{"compound": "In2O3:Ti (Ia-3, [Ti] = 9.5×10²⁰ cm⁻³, 3.12% of In sites)", "system": "periodically repeated neutral dopants, site with 6 O neighbors and point symmetry 2, r2SCAN lattice constants of the pristine host, no SOC", "method": "TASK on r2SCAN geometries", "remark": "the same calculation in HSE06 missed its lab check; another form is close in energy, and other methods may prefer it", "computed Δ(E_C − E_V) on doping for the host-like band edges [eV]": 0.035}
{"compound": "Pca2₁ HfO2 with 6.25% Cr on cation sites, compensated by vacancies on 1.56% of O sites", "system": "0 GPa, Hf30Cr2O63 quasirandom supercell, single configuration, single domain, 1-axis on the long axis, 3-axis on the polarization vector as defined from cubic fluorite", "method": "r2SCAN+rVV10", "remark": "not checked against measurements", "elastic modulus C11 [GPa]": 376, "elastic modulus C22 [GPa]": 402, "elastic modulus C33 [GPa]": 384, "elastic modulus C23 [GPa]": 132, "elastic modulus C13 [GPa]": 113, "elastic modulus C12 [GPa]": 150}
{"compound": "zinc-blende ZnSe", "space_group": "F-43m", "system": "P on Se's site", "method": "r2SCAN with HSE06 band edges", "remark": "a further charge may be stable; this method missed its lab check", "maximum stable charge state, q_max [e]": 0.00, "lower limit of the stable charge states [e]": -1}
{"compound": "Cu2O(100) with a bridging OH density of 5.6 nm⁻², as a model of the native oxide on Cu", "system": "reaction CoCp2 → Co(C5H5)* + C5H5* (CoCp2 = bis(cyclopentadienyl)cobalt), at a gas pressure of 10 Pa, in a 1.43 nm² simulation cell", "method": "transition-state theory on optB88-vdW//r2SCAN+rVV10", "remark": "r2SCAN+rVV10 missed its lab check on sticking probabilities; a higher saddle may lie on the way; a lower path may exist; a spin crossing wasn't calculated; its electronic state is in doubt; with estimated vibrations", "log10 of the rate constant from the adsorbed state in s⁻¹ at 250 °C": -9.0}
{"compound": "the reaction MoCl4(g) + 4/3 SiH3CH3(g) → Mo(s) + 4/3 SiCl3CH3(g) + 2 H2(g)", "method": "ωB97M-V with measured sublimation enthalpies", "remark": "this method missed its lab check", "reaction enthalpy ΔH at T = 298 K [eV]": -4.16}
{"compound": "gaseous AgI", "system": "name: silver monoiodide", "method": "ωB97M-V without VV10//ωB97X-D3(BJ)", "molecular dipole moment [D]": 5.55}
{"compound": "isolated neutral N–Sc diatomic system", "system": "different orbitals for different spins, lowest state found", "method": "scalar-relativistic Hartree-Fock", "remark": "unlike r2SCAN's", "2M_S at R = 0.4 Å": 2, "2M_S at R = 0.45 Å": 2, "2M_S at R = 0.8 Å": 2, "2M_S at R = 0.9 Å": 2, "2M_S at R = 1 Å": 2, "2M_S at R = 1.4 Å": 2}
{"compound": "the 180° domain wall on (010) in polar orthorhombic (Pca21) Hf0.5Zr0.5O2", "system": "with the tetragonal pattern reversed and the polar layers shifted by half a cell, cations ordered in planes that alternate along c, at -3% biaxial strain across the polar axis", "method": "DFT-PBEsol", "remark": "not checked against measurements", "change in polarization across the wall, with oxygen staying in its cation tetrahedron [μC/cm2]": 127.9}
{"compound": "near-interfacial V_O in an amorphous Al2O3/InGa3Zn2O8 bilayer, both layers amorphous", "system": "3.1 Å from interface 2 in a-Al2O3, coordinated by 3 Al", "method": "hybrid DFT (HSE06)", "remark": "one site in one model; one charge is only metastable; this method missed its lab check; includes rebonding", "charge transition level above the a-InGa3Zn2O8 VBM for 0 → +1, at the fixed geometry of the initial charge state [eV]": 1.91, "structural relaxation energy after vertical charging, q = 0 to q = +1 [eV]": 1.62, "offset ΔQ of the potential energy minima in the configuration coordinate diagram, +1/0 [amu^½ Å]": 3.6}
{"compound": "indium gallium oxide (amorphous, 3 In per 1 Ga)", "system": "O atom (neighbours In at 2.00 Å (which has 5 O), In at 2.07 Å (5 O), In at 2.10 Å (6 O)), quenched structure 2, no defects", "method": "DFT (r2SCAN)", "remark": "not checked against measurements; a learned potential made the glass", "initial-state ΔBE(O 1s) vs. the O mean in the defect-free film [eV]": -0.29}
{"compound": "silicon-I", "system": "substitutional nickel (NiSi), charge +1, spin 1/2, about C3v symmetry, nucleus: Si with 1 Ni at 2.29 Å and 3 Si at 2.35 to 2.39 Å, 2.29 Å from the atom with the most spin, mean of 3 alike", "method": "hybrid DFT (HSE06)", "remark": "sensitive to the k-mesh; rough, as it's sensitive to the k-mesh; the isotropic part lacks core polarization", "²⁹Si HFC A_xx (principal value of smallest magnitude) [MHz]": -4.52, "²⁹Si A-tensor principal component of second-largest magnitude [MHz]": -6.29, "largest-magnitude principal value of the ²⁹Si hyperfine tensor [MHz]": -14.6}
{"compound": "amorphous form of Ga2O3", "system": "O atom (neighbours Ga at 1.89 Å (which has 3 O), Ga at 1.91 Å (5 O), Ga at 2.22 Å (5 O), Ga at 2.32 Å (5 O); 3.08 Å from the defect) at an O vacancy holding one H (charge 0; as H on metal; the missing O was bonded to 3 Ga; nearest metals Ga at 1.7 Å, Ga at 1.8 Å, Ga at 2.1 Å, Ga at 3.4 Å and Ga at 3.4 Å)", "method": "HSE06 on r2SCAN geometries", "remark": "a learned potential made the glass; this form is never the stable one in HSE06", "s-like net spin within the atom's PAW radius [electrons]": 0.005, "n_p↑ − n_p↓ within the atomic PAW sphere [electrons]": 0.069}
{"compound": "dissociative electron ionisation of an isolated ZrF(OH)3 molecule into ZrF(OH)2⁺, neutral OH and 2 outgoing electrons", "method": "CCSD(T)//ωB97X-D3(BJ)", "remark": "not checked against measurements", "thermochemical reaction threshold ΔE(0 K) [eV]": 12.34}
{"compound": "amorphous 1:2:1 indium-gallium-zinc oxide", "system": "O atom (bonded to 1 In and 2 Ga; 3.96 Å from the defect) at interstitial H (charge -1; as a hydroxyl; nearest metals In at 2.5 Å, In at 2.6 Å, In at 2.6 Å, Ga at 2.9 Å and In at 3.0 Å)", "method": "HSE06 on r2SCAN geometries", "remark": "such values missed their lab check; a learned potential made the glass; it may ionize in a larger cell; metals trap two of the electrons, and in HSE06 such forms are almost never as stable as charge +1; includes a lasting rearrangement of the glass", "¹⁷O quadrupole coupling constant (C_Q) [MHz]": 4.78}
{"compound": "ordered Hf0.5Zr0.5O2", "space_group": "Pc", "system": "diffusion of interstitial indium, an ordered alloy, path: the lowest for long-range travel along one line, charge +1", "method": "DFT (r2SCAN)", "remark": "a rival form or path lies close; not checked against measurements", "pressure derivative of the migration barrier, dE_m/dP [Å³]": 5.0, "dE_m/dε for in-plane biaxial strain, (001) plane (ε > 0 in tension) [meV/%]": -182, "slope of the hopping barrier versus tensile strain for uniaxial loading along [100] [meV/%]": -152}
{"compound": "wurtzite gallium nitride", "space_group": "P63mc", "system": "vacancy–silicon complex (VGa–SiGa), charge 0, spin 1, about C1 symmetry, nucleus: Ga with 4 N at 1.91 to 1.99 Å, 5.15 Å from the atom with the most spin", "method": "DD-PBE0 on HSE06 geometries", "remark": "the ground state is unsure", "nuclear quadrupole coupling constant (NQCC) of gallium-69 [MHz]": -14.9, "site spin magnetisation (Voronoi-cell integration) [electrons]": -0.005}
{"compound": "a-InGaZnO4 (cooling rate 3 K/ps)", "system": "O atom (neighbours Ga at 1.81 Å (which has 4 O), Ga at 1.85 Å (4 O), Zn at 1.95 Å (4 O)), quenched structure 4, no defects", "method": "LAK ΔSCF on r2SCAN geometries", "remark": "not checked against measurements; a learned potential made the glass", "O 1s binding energy relative to the average for oxygen in the defect-free film [eV]": -0.11}
{"compound": "amorphous sp²-bonded BN", "system": "one HF molecule", "method": "transition-state theory on PBE0-D3(BJ) on r2SCAN+rVV10 geometries", "remark": "not checked against measurements; the glass is a bond-switching model; for the intact gas, which may also react with the glass; may be too low, as a cell with no path isn't counted; uncertain by an order of magnitude or more; a real film may be far more permeable; in some cells the gas reacts beyond the saddle", "base-10 logarithm of the dilute-gas permeability P in mol/(m s Pa) at 200 °C, median across 2 cells": -29.0, "base-10 logarithm of the dilute-gas permeability P in mol/(m s Pa) at 400 °C, median across 2 cells": -24.8}
{"compound": "Si2H6 adsorbed on freestanding graphene", "system": "molecular adsorption, coverage 0.77 nm⁻²", "method": "r2SCAN+rVV10", "change in work function on adsorption (ΔΦ) [eV]": 0.06}
{"compound": "Nb5Ge3B", "space_group": "P63/mcm", "system": "relaxed using the r2SCAN functional", "method": "DFT-PBEsol", "ballistic conductance per unit area across the (0001) plane [×10¹⁵ S/m²]": 0.544, "ballistic conductance per unit area across the (10-10) plane [×10¹⁵ S/m²]": 0.438, "ballistic conductance per unit area across the (11-20) plane [×10¹⁵ S/m²]": 0.440, "ballistic conductance per unit area across the (10-11) plane [×10¹⁵ S/m²]": 0.494}
{"compound": "amorphous 2:1:3 indium-gallium-zinc oxide", "system": "O atom (bonded to 1 In, 1 Ga and 2 Zn at 1.87 to 2.45 Å), quenched structure 2, no defects", "method": "HSE06 on r2SCAN geometries", "remark": "such values missed their lab check; a learned potential made the glass; the sign means little, as η is near 1", "¹⁷O quadrupole coupling constant (C_Q) [MHz]": -4.60}
{"compound": "a single Al adatom at a close-packed step of Al(100)", "method": "r2SCAN+rVV10", "remark": "this method missed its lab check on barriers", "upper-terrace diffusion barrier (hopping) [eV]": 0.632, "edge-diffusion activation barrier at the lower step edge (hop mechanism) [eV]": 0.316, "step-down diffusion barrier via the hopping mechanism, relative to the upper-edge site [eV]": 0.846, "Ehrlich–Schwoebel barrier for hopping (step-descent saddle energy minus terrace saddle energy) [eV]": 0.203, "activation energy for step descent via the exchange mechanism, starting at the upper edge [eV]": 0.447, "Ehrlich-Schwoebel (ES) barrier, exchange mechanism, as descent saddle minus terrace saddle [eV]": -0.195}
{"compound": "the aqueous cleavage of the Si-Si bond of SiHF-Si on an edge of a ten-atom cage cut from silicon and capped with H, as on a (100) face (a cluster model of silicon) by HF", "system": "3 further explicit waters, etchant at 1 mol/L, associative path", "method": "ωB97M-V/C-PCM//B3LYP-D4", "remark": "this method missed its lab check", "ΔG(separated reactants → reactant complex) at 25 °C [kJ mol⁻¹]": 32.1, "Gibbs free energy of the first intermediate (adduct) relative to the separated reactants at 25 °C [kJ mol⁻¹]": 39.8, "free energy of the second transition state (Si–Si bond breaking) with respect to the isolated reactants at 25 °C [kJ mol⁻¹]": 95.6, "free energy of intermediate 2, with the bond cleaved and a new group on the centre, relative to the isolated reactants at 25 °C [kJ mol⁻¹]": 70.7, "ΔG(separated reactants → product complex) at 25 °C [kJ mol⁻¹]": -56.1}
{"compound": "[In(C3H4N2)(H2O)5]3+ (solvent: water)", "system": "octahedral, singlet, ligand bound by 1 ring N, protonated at ring N; ligand, in any protonation state: pyrazole", "method": "ωB97M-V/SMD//B3LYP-D4 with no outer waters", "remark": "a structure keeps a stray imaginary mode", "HOMO energy level (E_HOMO) [eV]": -10.257, "LUMO eigenvalue (state may have diffuse character) [eV]": -0.132, "ΔE_solv (continuum model) [kJ mol⁻¹]": -1820.9, "electric dipole moment μ (centre-of-mass origin) [D]": 12.36}